amorphous multicomponent oxide with In, Ga and Zn cations in a mole ratio of 3:2:1, O atom (bonded to 4 In; 3.94 Å from the defect) at an O vacancy holding two H (charge 0; as two H on metals; the missing O was bonded to 2 In, 1 Ga and 1 Zn; nearest metals Zn at 1.9 Å, Ga at 2.1 Å, In at 2.5 Å, In at 3.1 Å and In at 3.6 Å) by LAK on r²SCAN geometries (remark: such values missed their lab check; a learned potential made the glass) → ¹⁷O NMR quadrupolar coupling parameter C_Q -2.06 MHz
amorphous Ga-Zn oxide (Ga:Zn = 1:1), O atom (bonded to 2 Ga and 1 Zn; 3.26 Å from the defect) at interstitial H (charge -1; as H on metal; nearest metals Ga at 1.6 Å, Ga at 2.2 Å, Ga at 3.0 Å, Zn at 3.1 Å and Zn at 3.3 Å) by HSE06 on r²SCAN geometries (remark: such values missed their lab check; a learned potential made the glass; usually not the lowest form at this charge) → ¹⁷O NMR quadrupolar coupling parameter C_Q 5.87 MHz
amorphous InGaZnO4 of low density (5.53 g/cm³), O atom (bonded to 1 Ga and 2 Zn; 3.05 Å from the defect) at interstitial H (charge +1; as a hydroxyl; nearest metals Ga at 2.4 Å, In at 2.7 Å, Ga at 2.8 Å, Zn at 2.9 Å and In at 3.5 Å) by LAK on r²SCAN geometries (remark: such values missed their lab check; a learned potential made the glass) → ¹⁷O NMR quadrupolar coupling parameter C_Q 5.32 MHz
amorphous multicomponent oxide with In, Ga and Zn cations in a mole ratio of 2:2:1, O atom (bonded to 1 In and 2 Ga; 3.32 Å from the defect) at interstitial H (charge +1; as a hydroxyl; nearest metals Ga at 2.4 Å, In at 2.5 Å, Zn at 2.8 Å, Ga at 2.9 Å and In at 3.4 Å) by LAK on r²SCAN geometries (remark: such values missed their lab check; a learned potential made the glass) → ¹⁷O NMR quadrupolar coupling parameter C_Q 4.63 MHz
amorphous multicomponent oxide with In, Ga and Zn cations in a mole ratio of 4:2:3, O atom (bonded to 2 In and 1 Ga; 3.13 Å from the defect) at an O vacancy (charge 0; the missing O was bonded to 1 In, 1 Ga and 1 Zn; nearest metals Ga at 1.5 Å, Zn at 1.6 Å, In at 2.1 Å, In at 3.2 Å and In at 3.4 Å) by r²SCAN (remark: such values missed their lab check; a learned potential made the glass) → ¹⁷O NMR quadrupolar coupling parameter C_Q 4.77 MHz, electric field gradient asymmetry parameter 0.35
amorphous multicomponent oxide with In, Ga and Zn cations in a mole ratio of 4:1:1, O atom (bonded to 2 In and 2 Ga at 1.88 to 2.63 Å), defect-free, melt-quenched sample 2 by r²SCAN with semicore states (remark: such values missed their lab check; a learned potential made the glass) → ¹⁷O NMR quadrupolar coupling parameter C_Q 4.06 MHz
amorphous In-Ga-Zn oxide (In:Ga:Zn = 5:1:6), O atom (bonded to 4 In at 2.13 to 2.29 Å), defect-free, quenched sample 4 by HSE06 on r²SCAN geometries (remark: such values missed their lab check; a learned potential made the glass) → ¹⁷O NMR quadrupolar coupling parameter C_Q 3.84 MHz
amorphous multicomponent oxide with In, Ga and Zn cations in a mole ratio of 1:3:6, O atom (bonded to 1 Ga and 3 Zn; 3.74 Å from the defect) at interstitial H (charge -1; as a hydroxyl; nearest metals Zn at 2.4 Å, Zn at 2.5 Å, Zn at 2.6 Å, Ga at 2.6 Å and Zn at 3.0 Å) by HSE06 on r²SCAN geometries (remark: such values missed their lab check; a learned potential made the glass; metals trap two of the electrons, and in HSE06 such forms are almost never as stable as charge +1; includes a lasting rearrangement of the glass) → ¹⁷O NMR quadrupolar coupling parameter C_Q 3.88 MHz
amorphous In-Zn-O with In:Zn = 1:3, O atom (bonded to 1 In and 3 Zn at 1.96 to 2.14 Å), defect-free, melt-quenched sample 2 by r²SCAN (remark: such values missed their lab check; a learned potential made the glass) → ¹⁷O NMR quadrupolar coupling parameter C_Q -1.35 MHz, electric field gradient asymmetry parameter 0.81
amorphous Ga-Zn-O with Ga:Zn = 5:1, O atom (bonded to 3 Ga; to 2 Ga and 1 Zn without the defect; 3.12 Å from the defect) at an O vacancy (charge 0; the missing O was bonded to 3 Ga; nearest metals Ga at 1.6 Å, Ga at 1.6 Å, Ga at 2.3 Å, Ga at 3.3 Å and Ga at 3.7 Å) by HSE06 on r²SCAN geometries (remark: such values missed their lab check; a learned potential made the glass; the sign means little, as η is near 1) → ¹⁷O NMR quadrupolar coupling parameter C_Q 4.49 MHz
amorphous multicomponent oxide with In, Ga and Zn cations in a mole ratio of 1:4:1, O atom (bonded to 2 Ga and 1 Zn at 1.86 to 1.96 Å), defect-free, melt-quenched sample 1 by r²SCAN (remark: such values missed their lab check; a learned potential made the glass) → ¹⁷O NMR quadrupolar coupling parameter C_Q 6.18 MHz, electric field gradient asymmetry parameter 0.42
amorphous multicomponent oxide with In, Ga and Zn cations in a mole ratio of 3:1:2, O atom (bonded to 4 In; 3.27 Å from the defect) at an O vacancy (charge 0; the missing O was bonded to 3 In and 1 Zn; nearest metals Zn at 1.5 Å, In at 2.0 Å, In at 2.4 Å, In at 2.7 Å and In at 3.4 Å) by r²SCAN (remark: such values missed their lab check; a learned potential made the glass; includes a lasting rearrangement of the glass) → ¹⁷O NMR quadrupolar coupling parameter C_Q -1.54 MHz, electric field gradient asymmetry parameter 0.64
amorphous multicomponent oxide with In, Ga and Zn cations in a mole ratio of 2:1:1, O atom (bonded to 1 In, 1 Ga and 1 Zn; 3.57 Å from the defect) at interstitial H (charge -1; as H on metal; nearest metals In at 1.7 Å, In at 2.1 Å, Zn at 2.5 Å, In at 3.2 Å and In at 3.4 Å) by HSE06 on r²SCAN geometries (remark: such values missed their lab check; a learned potential made the glass; usually not the lowest form at this charge; includes a lasting rearrangement of the glass) → ¹⁷O NMR quadrupolar coupling parameter C_Q 4.90 MHz
amorphous In-Zn-O with In:Zn = 1:2, O atom (bonded to 4 In; 3.32 Å from the defect) at an O vacancy (charge +2; the missing O was bonded to 3 In and 1 Zn; nearest metals In at 2.3 Å, Zn at 2.5 Å, In at 2.7 Å, In at 3.2 Å and In at 3.3 Å) by HSE06 on r²SCAN geometries (remark: such values missed their lab check; a learned potential made the glass) → ¹⁷O NMR quadrupolar coupling parameter C_Q 4.29 MHz
amorphous multicomponent oxide with In, Ga and Zn cations in a mole ratio of 1:1:4, O atom (bonded to 3 Zn; 3.20 Å from the defect) at an O vacancy holding one H (charge +1; as H on metal; the missing O was bonded to 1 In and 3 Zn; nearest metals Zn at 1.7 Å, Zn at 1.9 Å, In at 2.2 Å, Zn at 2.5 Å and Ga at 3.6 Å) by HSE06 on r²SCAN geometries (remark: such values missed their lab check; a learned potential made the glass) → ¹⁷O NMR quadrupolar coupling parameter C_Q 4.48 MHz
amorphous Ga-Zn-O with Ga:Zn = 1:2, O atom (bonded to 2 Ga and 2 Zn; 3.04 Å from the defect) at an O vacancy (charge 0; the missing O was bonded to 2 Ga and 2 Zn; nearest metals Ga at 1.6 Å, Ga at 1.7 Å, Zn at 2.6 Å, Zn at 2.8 Å and Zn at 3.3 Å) by LAK on r²SCAN geometries (remark: such values missed their lab check; a learned potential made the glass; includes a lasting rearrangement of the glass) → ¹⁷O NMR quadrupolar coupling parameter C_Q -2.55 MHz
amorphous In-Ga-O with In:Ga = 3:1, O atom (bonded to 4 In; 4.00 Å from the defect) at interstitial H (charge +1; as a hydroxyl; nearest metals In at 2.6 Å, In at 2.6 Å, Ga at 2.8 Å, In at 2.8 Å and In at 3.2 Å) by r²SCAN (remark: such values missed their lab check; a learned potential made the glass; includes a lasting rearrangement of the glass) → ¹⁷O NMR quadrupolar coupling parameter C_Q 2.98 MHz, electric field gradient asymmetry parameter 0.63
amorphous multicomponent oxide with In, Ga and Zn cations in a mole ratio of 1:1:2, O atom (bonded to 1 In and 3 Zn; 2.89 Å from the defect) at interstitial H (charge +1; as a hydroxyl; nearest metals Zn at 2.3 Å, Zn at 2.6 Å, Zn at 2.6 Å, In at 2.7 Å and In at 2.8 Å) by LAK on r²SCAN geometries (remark: such values missed their lab check; a learned potential made the glass; the sign means little, as η is near 1) → ¹⁷O NMR quadrupolar coupling parameter C_Q -2.21 MHz
amorphous multicomponent oxide with In, Ga and Zn cations in a mole ratio of 5:1:3, O atom (bonded to 2 In and 2 Zn; 3.12 Å from the defect) at an O vacancy (charge 0; the missing O was bonded to 1 Ga and 2 Zn; nearest metals Ga at 1.6 Å, Zn at 1.7 Å, Zn at 1.7 Å, Zn at 3.0 Å and Zn at 3.2 Å) by r²SCAN (remark: such values missed their lab check; a learned potential made the glass) → ¹⁷O NMR quadrupolar coupling parameter C_Q 3.84 MHz, electric field gradient asymmetry parameter 0.56
amorphous multicomponent oxide with In, Ga and Zn cations in a mole ratio of 1:3:2, O atom (bonded to 3 Ga; 3.73 Å from the defect) at interstitial H (charge +1; as a hydroxyl; nearest metals Ga at 2.5 Å, In at 2.6 Å, Zn at 2.7 Å, Ga at 2.9 Å and Ga at 3.3 Å) by HSE06 on r²SCAN geometries (remark: such values missed their lab check; a learned potential made the glass) → ¹⁷O NMR quadrupolar coupling parameter C_Q 5.23 MHz
amorphous multicomponent oxide with In, Ga and Zn cations in a mole ratio of 3:1:1, O atom (of a hydroxyl; neighbours Zn at 2.07 Å (which has 5 O), Zn at 2.24 Å (4 O), In at 2.27 Å (6 O); H at 0.982 Å; 0.98 Å from the defect) at interstitial H (charge -1; as a hydroxyl; nearest metals Zn at 2.3 Å, Zn at 2.4 Å, Ga at 2.5 Å, Ga at 2.6 Å and In at 2.6 Å) by HSE06 on r²SCAN geometries (remark: such values missed their lab check; a learned potential made the glass; it may ionize in a larger cell; metals trap two of the electrons, and in HSE06 such forms are almost never as stable as charge +1) → ¹⁷O NMR quadrupolar coupling parameter C_Q -4.77 MHz, electric field gradient asymmetry parameter 0.89
amorphous In-Zn-O with In:Zn = 5:1, O atom (bonded to 3 In and 1 Zn; 2.93 Å from the defect) at an O vacancy (charge 0; the missing O was bonded to 4 In; nearest metals In at 2.1 Å, In at 2.2 Å, In at 2.6 Å, In at 2.7 Å and Zn at 3.3 Å) by LAK on r²SCAN geometries (remark: such values missed their lab check; a learned potential made the glass; the structure isn't a minimum in HSE06) → ¹⁷O NMR quadrupolar coupling parameter C_Q 2.72 MHz
amorphous In-Zn-O with In:Zn = 2:1, O atom (bonded to 3 In and 1 Zn; to 2 In and 1 Zn without the defect; 2.47 Å from the defect) at interstitial H (charge -1; as a hydroxyl; nearest metals Zn at 2.6 Å, In at 2.7 Å, In at 2.8 Å, Zn at 2.9 Å and In at 3.1 Å) by r²SCAN (remark: such values missed their lab check; a learned potential made the glass; it may ionize in a larger cell; metals trap two of the electrons, and in HSE06 such forms are almost never as stable as charge +1) → ¹⁷O NMR quadrupolar coupling parameter C_Q 3.88 MHz, electric field gradient asymmetry parameter 0.87
amorphous Ga2O3, O atom (bonded to 3 Ga at 1.83 to 2.05 Å), defect-free, quenched sample 3 by HSE06 on r²SCAN geometries (remark: such values missed their lab check; a learned potential made the glass; the sign means little, as η is near 1) → ¹⁷O NMR quadrupolar coupling parameter C_Q -2.65 MHz